Calculated properties

AgNbS3 (space group Cmcm), at 300 K by r2SCAN -> lattice thermal conductivity κL of an individual 100 nm crystallite along the a axis 5.5 W/(m K), single-grain lattice thermal conductivity κl (b axis, 100 nm grain) 1.0 W/(m K), κL along c in a single 100 nm grain 5.9 W/(m K)
PtCrSnO6 (space group P42nm), at 300 K by r2SCAN -> lattice thermal conductivity κL of an individual 100 nm crystallite along the a axis 12 W/(m K), single-grain lattice thermal conductivity κl (b axis, 100 nm grain) 12 W/(m K), κL along c in a single 100 nm grain 11 W/(m K)
trigonal V6C5, T/K = 600 by r2SCAN (remark: metallic, and in good metals electrons carry most of the heat; by PBEsol, their part is 13 W/(m K) at 300 K; the lattice part leaves out scattering by electrons, so may be too high) -> lattice thermal conductivity κL of an individual 100 nm crystallite along the a axis 12 W/(m K), single-grain lattice thermal conductivity κl (b axis, 100 nm grain) 12 W/(m K), κL along c in a single 100 nm grain 11 W/(m K)
tetragonal SrCa4Te5 (space group I4/mmm, #139), T/K = 600 by r²SCAN+rVV10 -> lattice thermal conductivity κL of an individual 100 nm crystallite along the a axis 2.8 W/(m K), single-grain lattice thermal conductivity κl (b axis, 100 nm grain) 2.8 W/(m K), κL along c in a single 100 nm grain 1.6 W/(m K)
rhombohedral Ba4Nb2TeO12 (space group R3m, #160), T/K = 300 by r2SCAN -> lattice thermal conductivity κL of an individual 100 nm crystallite along the a axis 2.1 W/(m K), single-grain lattice thermal conductivity κl (b axis, 100 nm grain) 2.1 W/(m K), κL along c in a single 100 nm grain 1.4 W/(m K)
monoclinic Ba2Pd(PO4)2 (space group C2/m, #12), T/K = 600 by r2SCAN -> lattice thermal conductivity κL of an individual 100 nm crystallite along the a axis 1.3 W/(m K), single-grain lattice thermal conductivity κl (b axis, 100 nm grain) 2.1 W/(m K), κL along c in a single 100 nm grain 1.3 W/(m K)
LiCaN (space group Pnma), at 300 K by r2SCAN -> lattice thermal conductivity κL of an individual 100 nm crystallite along the a axis 5.7 W/(m K), single-grain lattice thermal conductivity κl (b axis, 100 nm grain) 9.2 W/(m K), κL along c in a single 100 nm grain 4.9 W/(m K)
monoclinic MgBeS2 (space group Cm, #8), T/K = 600 by r2SCAN -> lattice thermal conductivity κL of an individual 100 nm crystallite along the a axis 5.2 W/(m K), single-grain lattice thermal conductivity κl (b axis, 100 nm grain) 8.6 W/(m K), κL along c in a single 100 nm grain 6.0 W/(m K)
orthorhombic Ba5Se4S (space group Immm, #71), T/K = 300 by r²SCAN+rVV10 -> lattice thermal conductivity κL of an individual 100 nm crystallite along the a axis 3.8 W/(m K), single-grain lattice thermal conductivity κl (b axis, 100 nm grain) 3.8 W/(m K), κL along c in a single 100 nm grain 2.8 W/(m K)
orthorhombic ZrGeSeS3 (space group Cmc21, #36), T/K = 300 by r²SCAN+rVV10 -> lattice thermal conductivity κL of an individual 100 nm crystallite along the a axis 14 W/(m K), single-grain lattice thermal conductivity κl (b axis, 100 nm grain) 0.67 W/(m K), κL along c in a single 100 nm grain 3.2 W/(m K)
trigonal Cs3GdSb2O6 (space group P-3m1, #164), T/K = 300 by r2SCAN -> lattice thermal conductivity κL of an individual 100 nm crystallite along the a axis 1.9 W/(m K), single-grain lattice thermal conductivity κl (b axis, 100 nm grain) 1.9 W/(m K), κL along c in a single 100 nm grain 0.78 W/(m K)
Cs6K3AlSb4 (space group P63/mmc), at 300 K by r²SCAN+rVV10 -> lattice thermal conductivity κL of an individual 100 nm crystallite along the a axis 0.45 W/(m K), single-grain lattice thermal conductivity κl (b axis, 100 nm grain) 0.45 W/(m K), κL along c in a single 100 nm grain 0.37 W/(m K)
monoclinic La2Ti4O11 (space group C2/c, #15), T/K = 600 by r2SCAN -> lattice thermal conductivity κL of an individual 100 nm crystallite along the a axis 1.4 W/(m K), single-grain lattice thermal conductivity κl (b axis, 100 nm grain) 1.9 W/(m K), κL along c in a single 100 nm grain 1.9 W/(m K)
CaScAlSiO6 (space group C2), at 600 K by r2SCAN -> lattice thermal conductivity κL of an individual 100 nm crystallite along the a axis 2.5 W/(m K), single-grain lattice thermal conductivity κl (b axis, 100 nm grain) 2.5 W/(m K), κL along c in a single 100 nm grain 3.8 W/(m K)
orthorhombic CaCrB3O7 (space group Cmme, #67), T/K = 600 by r²SCAN+U -> lattice thermal conductivity κL of an individual 100 nm crystallite along the a axis 4.5 W/(m K), single-grain lattice thermal conductivity κl (b axis, 100 nm grain) 5.3 W/(m K), κL along c in a single 100 nm grain 4.4 W/(m K)
rhombohedral Sr6YRh(BO3)6 (space group R-3, #148), T/K = 600 by r2SCAN -> lattice thermal conductivity κL of an individual 100 nm crystallite along the a axis 1.1 W/(m K), single-grain lattice thermal conductivity κl (b axis, 100 nm grain) 1.1 W/(m K), κL along c in a single 100 nm grain 1.4 W/(m K)
orthorhombic Ba4Mn3O10 (space group Cmce, #64), T/K = 300 by r²SCAN+U -> lattice thermal conductivity κL of an individual 100 nm crystallite along the a axis 2.9 W/(m K), single-grain lattice thermal conductivity κl (b axis, 100 nm grain) 1.6 W/(m K), κL along c in a single 100 nm grain 2.4 W/(m K)
monoclinic YTiO3 (space group Cc, #9), T/K = 300 by r²SCAN+U -> lattice thermal conductivity κL of an individual 100 nm crystallite along the a axis 3.0 W/(m K), single-grain lattice thermal conductivity κl (b axis, 100 nm grain) 2.8 W/(m K), κL along c in a single 100 nm grain 4.1 W/(m K)
AgBiZrS4 (space group Imma), at 300 K by r2SCAN -> lattice thermal conductivity κL of an individual 100 nm crystallite along the a axis 1.3 W/(m K), single-grain lattice thermal conductivity κl (b axis, 100 nm grain) 1.2 W/(m K), κL along c in a single 100 nm grain 1.2 W/(m K)
rhombohedral Ho6WO12 (space group R-3, #148), T/K = 600 by r2SCAN -> lattice thermal conductivity κL of an individual 100 nm crystallite along the a axis 1.8 W/(m K), single-grain lattice thermal conductivity κl (b axis, 100 nm grain) 1.8 W/(m K), κL along c in a single 100 nm grain 2.2 W/(m K)
rhombohedral copper(III) fluoride (CuF3) (space group R-3c, #167), T/K = 600 by r2SCAN -> lattice thermal conductivity κL of an individual 100 nm crystallite along the a axis 5.0 W/(m K), single-grain lattice thermal conductivity κl (b axis, 100 nm grain) 5.0 W/(m K), κL along c in a single 100 nm grain 7.6 W/(m K)
Ba3In2(PO4)4 (space group P21/c), at 600 K by r2SCAN -> lattice thermal conductivity κL of an individual 100 nm crystallite along the a axis 0.81 W/(m K), single-grain lattice thermal conductivity κl (b axis, 100 nm grain) 0.91 W/(m K), κL along c in a single 100 nm grain 1.0 W/(m K)
hexagonal Ba3MgPt2O9 (space group P63/mmc, #194), T/K = 600 by r2SCAN (remark: metallic, and in good metals electrons carry most of the heat; the lattice part leaves out scattering by electrons, so may be too high) -> lattice thermal conductivity κL of an individual 100 nm crystallite along the a axis 1.4 W/(m K), single-grain lattice thermal conductivity κl (b axis, 100 nm grain) 1.4 W/(m K), κL along c in a single 100 nm grain 1.5 W/(m K)
monoclinic Ca2SnO2S2 (space group C2/m, #12), T/K = 300 by r2SCAN -> lattice thermal conductivity κL of an individual 100 nm crystallite along the a axis 2.5 W/(m K), single-grain lattice thermal conductivity κl (b axis, 100 nm grain) 4.0 W/(m K), κL along c in a single 100 nm grain 2.2 W/(m K)
monoclinic Hf3NiPd3As4 (space group Pm, #6), T/K = 600 by r2SCAN (remark: metallic, and in good metals electrons carry most of the heat; the lattice part leaves out scattering by electrons, so may be too high) -> lattice thermal conductivity κL of an individual 100 nm crystallite along the a axis 0.89 W/(m K), single-grain lattice thermal conductivity κl (b axis, 100 nm grain) 1.4 W/(m K), κL along c in a single 100 nm grain 1.2 W/(m K)
ZnIn2O4 (space group Pnma), at 600 K by r2SCAN -> lattice thermal conductivity κL of an individual 100 nm crystallite along the a axis 2.3 W/(m K), single-grain lattice thermal conductivity κl (b axis, 100 nm grain) 3.8 W/(m K), κL along c in a single 100 nm grain 1.7 W/(m K)
monoclinic strontium metaborate (SrB2O4) (space group P21/c, #14), T/K = 300 by r2SCAN -> lattice thermal conductivity κL of an individual 100 nm crystallite along the a axis 3.8 W/(m K), single-grain lattice thermal conductivity κl (b axis, 100 nm grain) 5.6 W/(m K), κL along c in a single 100 nm grain 7.4 W/(m K)
monoclinic CuNiF4 (space group P21/c, #14), T/K = 600 by r²SCAN+U -> lattice thermal conductivity κL of an individual 100 nm crystallite along the a axis 3.5 W/(m K), single-grain lattice thermal conductivity κl (b axis, 100 nm grain) 2.6 W/(m K), κL along c in a single 100 nm grain 2.4 W/(m K)
monoclinic Ni5O8 (space group C2/m, #12), T/K = 300 by r²SCAN+U -> lattice thermal conductivity κL of an individual 100 nm crystallite along the a axis 8.5 W/(m K), single-grain lattice thermal conductivity κl (b axis, 100 nm grain) 22 W/(m K), κL along c in a single 100 nm grain 20 W/(m K)
tetragonal MgZnSi2As4 (space group I-4, #82), T/K = 600 by r2SCAN -> lattice thermal conductivity κL of an individual 100 nm crystallite along the a axis 3.9 W/(m K), single-grain lattice thermal conductivity κl (b axis, 100 nm grain) 3.9 W/(m K), κL along c in a single 100 nm grain 3.5 W/(m K)
tetragonal Th2N2Te (space group I4/mmm, #139), T/K = 300 by r2SCAN -> lattice thermal conductivity κL of an individual 100 nm crystallite along the a axis 11 W/(m K), single-grain lattice thermal conductivity κl (b axis, 100 nm grain) 11 W/(m K), κL along c in a single 100 nm grain 1.8 W/(m K)
SrB2S4 (space group P21/c), at 300 K by r2SCAN -> lattice thermal conductivity κL of an individual 100 nm crystallite along the a axis 1.3 W/(m K), single-grain lattice thermal conductivity κl (b axis, 100 nm grain) 1.8 W/(m K), κL along c in a single 100 nm grain 2.2 W/(m K)